Computed values

- Ba2CN2BrI in Cm, neutral Br vacancy, 28-atom cell: DD-r2SCANH calculated width of the largest electronic gap close to E$_F$ 3.898 eV, calculated ε(lowest unoccupied) − ε(highest occupied) 1.772 eV, total magnetization of the cell 1 Bohr magnetons, largest atomic spin magnetic moment 0.017 Bohr magnetons
- orthorhombic CGe$_8$Si in Imm2, orthorhombic, neutral Ge vacancy ($\mathrm{V_{Ge}}$) (site 7 of 8), vs. pure elements, 50 atoms/cell: PET-OMAD-S (machine-learned potential) E$_f$ 1.4 eV
- monoclinic PbPt$_6$Sb$_3$Zn$_2$ in Pm, monoclinic: r2SCAN calculated bandgap 0.0 eV
- tetragonal Al$_2$CaRh$_2$ in P4/mbm, tetragonal, (1 0 0) slab, 11.1-Å-thick slab: vdW-DF3-opt1 (remark: doubtful: it includes the strain energy of another functional's geometry) surface energy per unit area 2.0 J m⁻²
- monoclinic HfS$_2$Se$_2$V in C2/m, monoclinic, 2D slab, layer count 2: HSE06+D3(BJ) (remark: doubtful: the cells may be in different spin or electronic states, so their differences needn't come from the stated change) net spin moment 0.2 μB per atom
- monoclinic Al$_4$CoCu$_2$ in C2/m, monoclinic, (1 1 0) slab, 7.9-Å-thick slab: PBEsol surface energy per unit area 1.3 J m⁻²
- tetragonal Na$_2$PS$_4$Tl in I$\bar{4}$2m, tetragonal, neutral Na vacancy ($\mathrm{V_{Na}}$), vs. pure elements, 32 atoms/cell: SevenNet-l3i5 (machine-learned potential) E$_f$ 2.2 eV
- Hf2Pt2S3Se5 in Cm, sheet, 1 layer: MGGAC (remark: doubtful) valence band maximum below the vacuum level 6.3 eV